DFT results

harmonic transition-state theory on r2SCAN+rVV10//rev-vdW-DF2 run on surface step Ir(CH₂CHCH₂)₃* + O* → Ir(CH₂CHCH₂)₂(CH₂CHCH)* + OH* on an Ir(111) slab carrying 7.4 preadsorbed O atoms per nm², 1.61 nm² cell (remark: the same calculation in rev-vdW-DF2 missed its lab check on clean surfaces' barriers; the barrier may be far too high, as the path may not begin at the reactant's lowest pose; may be too fast, as any rise to the separated fragments isn't counted) finished: log10(k_f/s⁻¹) at 200 °C, per site at unit coverages = 0.1, log10(k_f/s⁻¹) at 300 °C, per site at unit coverages = 2.3, log10(k_f/s⁻¹) at 400 °C, per site at unit coverages = 3.9
harmonic transition-state theory on RPBE//rev-vdW-DF2 run on reaction AlH2(acac)* → AlH2* + acac* on Al/Cu-terminated η2-CuAl(001) (axes b < c < a), acac: acetylacetonate (remark: no saddle was found on the path) finished: log10 of the forward rate coefficient in s⁻¹ at 200 °C = 6.6, log10 of the forward rate coefficient in s⁻¹ at 300 °C = 8.4, log10 of the forward rate coefficient in s⁻¹ at 400 °C = 9.6, log₁₀(k_−1/s⁻¹), reverse step, per site with θ = 1 for each reacting adsorbate, T = 300 °C = 9.9, log10 of the reactive sticking probability at 300 °C = -2.2